First-principles data

optB88-vdW//rev-vdW-DF2 gives the reaction Al(CH3CH(CH2)CH3)2(CH3O)* → Al(CH3CH(CH2)CH3)(CH3O)* + CH3CH(CH2)CH3* on Al-terminated D023-ZrAl3(110) (remark: this method puts whole depositions too far uphill) a ΔrE for separately adsorbed species of -0.19 eV.

RPBE//rev-vdW-DF2 gives oxygen loss from adsorbed HCO (HCO* → CH* + O*) on the Si/Ti-terminated C54-TiSi2(131) slab with bulk axes a < b < c (remark: not checked against measurements) a ΔrE for separately adsorbed species of -1.39 eV.

RPBE//rev-vdW-DF2 gives the reaction IrCp(CO)2* → Ir(cyclo[CCHCHCHCH])(CO)2* + H* on Ir(100) (remark: this method puts whole depositions too far uphill; an adsorbate's ring lies on the surface, and has nearly left its metal) a ΔrE for separately adsorbed species of -0.56 eV.

rev-vdW-DF2 on r2SCAN+rVV10 geometries predicts that the reaction As-As + HF → As-F + H-As of one molecule with one As-As bond in amorphous As2Se3 (at one 2.57 Å bond picked for a low product, with the attacked As bonded to 2 Se and 1 As, and the leaving As to 2 Se and 1 As at angles of 97° and 98° to the bond) (remark: the same calculation in r2SCAN+rVV10 missed its lab check on reaction energies; a learned potential made the glass) has an overall reaction energy from the free gas molecule and guest-free glass to the product (negative if downhill) of 0.00 eV.

r2SCAN+rVV10 gives the reaction CH3* + H* → CH4(g) (recombinative desorption) at facing atoms of two dimer rows (Si-CH3 and Ge-H) on otherwise clean Si(001)-2×1 (2.36 nm² cell) (remark: not checked against measurements; a bare dimer is flat rather than buckled in some state; a structure isn't fully relaxed) a reaction energy to the adsorbed products, before desorption of 1.60 eV.

RPBE//r2SCAN+rVV10 gives the reaction O-Ta(NtBu)(NEt2)2* + H2O → O-Ta(NtBu)(NEt2)(OH)* + HNEt2 (co-reactant's ligand exchange; following O-H* + Ta(NtBu)(NEt2)3 → O-Ta(NtBu)(NEt2)2* + HNEt2; the grafted Ta is bonded to one O and two OH of the surface) on hydroxylated Al2O3(0001) of the α phase, with 15.3 bridging OH groups per nm² (computational cell spanning 1.37 nm^2) (remark: not checked against measurements) a reaction energy after byproduct desorption, relative to the separated reactants of -1.48 eV, a reaction energy ΔE at the best site sampled, with reactants and products at infinite separation of -1.79 eV and a ΔE (separated reactants → adsorbed products, before desorption) of 0.32 eV.

optB88-vdW//rev-vdW-DF2 predicts that the Pt(111) surface step *Pt(acac)2 + *H → *Pt(acac) + *Hacac (Hacac: acetylacetone (enol), acac: acetylacetonate) (remark: this method puts whole depositions too far uphill) has a ΔrE for separately adsorbed species of 0.24 eV.

RPBE//rev-vdW-DF2 gives the reaction Hf(MeCp)(NH)* + H* → Hf(NH)* + MeCpH* on Hf/N-terminated HfN(100) (MeCpH: 1-methylcyclopentadiene) (remark: this method puts whole depositions too far uphill) a ΔrE for separately adsorbed species of 2.03 eV.

RPBE//rev-vdW-DF2 predicts that the reaction AlH2(EtCp)* → AlH(EtCp)* + H* on Al-terminated Ni2Al3(10-11) (remark: this method puts whole depositions too far uphill; an adsorbate's ring lies on the surface, and has nearly left its metal) has a ΔrE for separately adsorbed species of -0.77 eV.

rev-vdW-DF2 gives the reaction Rh(CH3C(O)CHC(CH2)O)(cod)* → Rh(cod)* + CH3C(O)CHC(CH2)O* on Rh(100) (cod: 1,5-cyclooctadiene) (remark: this method puts whole depositions too far uphill; a bond is so stretched that an adsorbate may be little more than its pieces) a ΔrE for separately adsorbed species of -0.42 eV.

ωB97M-V//r2SCAN+rVV10 gives the etch step *Ga + *AsH + HF(g) + NH3(g) → *Ga-F + *AsH-H + NH3(g) (HF splitting its H-F bond over Ga and AsH, with NH3 as the proton's relay) on GaAs(110) with OH singly bound to each top Ga and H singly bound to each top As (in-plane supercell area: 1.35 nm2) (remark: not checked against measurements; an adsorbed atom ends beneath the surface; the surface is metastable, as it has a lower form) a lowest reaction energy found among the sites, separated reactants to separated products of -0.14 eV.

optB88-vdW//rev-vdW-DF2 gives the reaction CH3OH* → CH2OH* + H* on Ru(10-15) precovered with 0.6 cymene per nm² (1.69 nm² cell, cymene: p-cymene) (remark: not checked against measurements; the search may have missed a lower arrangement of the layer) a ΔrE for separately adsorbed species of -0.51 eV.

r2SCAN+rVV10 predicts that the ligand transfer F* + GaCl3 → Cl* + GaFCl2, which hands Cl to a top Ga atom (originally bonded to 3 F and 2 O) on fluorinated β-Ga2O3(010) with 11.6 F/nm² (in-plane supercell area: 1.37 nm2) (remark: not checked against measurements; the ligand ends on another atom; the surface is metastable, as it has a lower form) has an energy change from the most tightly bound state found to the separated products of 2.18 eV.

RPBE//rev-vdW-DF2 predicts that the reaction Si2H6* → 2 SiH3* on Si-terminated MnP-type RhSi(011) (axes b < a < c) precovered with 8.8 Cl per nm² (1.58 nm² cell) (remark: not checked against measurements; an adsorbed state may be short-lived) has a ΔrE for separately adsorbed species of -0.18 eV.

optB88-vdW//rev-vdW-DF2 predicts that the formation of CH2CHC* and H* from adsorbed CH3CHC on (010)-oriented ScSi with Sc/Si surface termination (Miller indices for c < a < b) (remark: not checked against measurements) has a ΔrE for separately adsorbed species of -0.05 eV.

PBE0-D3(BJ) on r2SCAN+rVV10 geometries gives the reaction Se-Se + H2 → Se-H + H-Se of one molecule with one Se-Se bond in GeSe2 in the amorphous state (minimum over the sampled bonds of this type) (remark: the same calculation in r2SCAN+rVV10 missed its lab check on reaction energies; a learned potential made the glass) an overall reaction energy from the free gas molecule and guest-free glass to the product (negative if downhill) of -0.41 eV.

RPBE//rev-vdW-DF2 gives the reaction Mo(Cp)* → Mo* + (Cp)* on Mo/Si-terminated tetragonal MoSi2(110) (remark: this method puts whole depositions too far uphill) a ΔrE for separately adsorbed species of 2.26 eV.

r2SCAN+rVV10//rev-vdW-DF2 predicts that the reaction Ru(Me-amd)2(CO)2* + H* → Ru(Me-amd)(CO)2* + HMe-amd* on Ru/Si-terminated CsCl-type RuSi(110) (HMe-amd: N,N'-dimethylacetamidine, Me-amd: N,N'-dimethylacetamidinate) (remark: this method puts whole depositions too far uphill) has a ΔrE for separately adsorbed species of -2.48 eV.

PBE0-D3(BJ) on r2SCAN+rVV10 geometries predicts that the reaction Sn-O + HF → Sn-F + H-O of one molecule with one Sn-O bond in ZnSnO3 in the amorphous state (single reaction site chosen for low E_product, 2.03 Å bond, first shell of attacked Sn: 5 O, of leaving O: 3 Sn, θ at O = 114° and 144° relative to the bond) (remark: the same calculation in r2SCAN+rVV10 missed its lab check on reaction energies; a learned potential made the glass; other bonds change too; the search is unsure in glasses with a metal; the molecule splits at another bond first; the attacked bond doesn't fully break) has an overall reaction energy from the free gas molecule and guest-free glass to the product (negative if downhill) of -0.89 eV.

r2SCAN+rVV10 predicts that the reaction Sc-O + HF → Sc-F + H-O of one molecule with one Sc-O bond in amorphous Sc2O3 (at one 2.06 Å bond picked for a low transition state, with the attacked Sc bonded to 6 O, and the leaving O to 4 Sc at angles of 98°, 103° and 145° to the bond) (remark: this method missed its lab check on reaction energies; a learned potential made the glass; other bonds change too; the search is unsure in glasses with a metal; the molecule falls apart with no barrier; the attacked bond doesn't fully break) has an overall reaction energy from the free gas molecule and guest-free glass to the product (negative if downhill) of -1.80 eV.

r2SCAN+rVV10 gives the etch step (*Sb)2(*SbBr)GaBr → the surface without it + GaBr(g) (GaBr leaving; once the site has reacted with 1 Br2) on adsorbate-free GaSb(110) (in-plane supercell area: 1.58 nm2) (remark: not checked against measurements; it's only for a move to another site) a reaction energy to the adsorbed products, before desorption of 0.95 eV.

RPBE//r2SCAN+rVV10 gives the etch step *RuF3 + *F → RuF4(g) (the Ru is an adatom, and takes F from the terrace) on RuAl(110) with 9.0 F per nm² on the terrace (in-plane supercell area: 1.00 nm2) (remark: not checked against measurements; includes a rearrangement of the surface; its electronic state is in doubt; other bonds change too; r2SCAN+rVV10's magnetism here may be an artefact; the initial surface has a lower form) a reaction energy to the adsorbed products, before desorption of 0.60 eV.

r2SCAN+rVV10//rev-vdW-DF2 predicts that adsorbed AlI2 → adsorbed AlI + adsorbed I on θ-CuAl2(101) with Al/Cu termination (remark: this method puts whole depositions too far uphill) has a ΔrE for separately adsorbed species of -0.34 eV.

PBE0-D3(BJ) on r2SCAN+rVV10 geometries predicts that the reaction Si-O + HCl → Si-Cl + H-O of one molecule with one Si-O bond in amorphous SiO2 of low density (at one 1.62 Å bond picked as typical, with the attacked Si bonded to 4 O, and the leaving O to 2 Si at an angle of 129° to the bond) (remark: the same calculation in r2SCAN+rVV10 missed its lab check on reaction energies; the glass is a bond-switching model) has an overall reaction energy from the free gas molecule and guest-free glass to the product (negative if downhill) of 0.99 eV.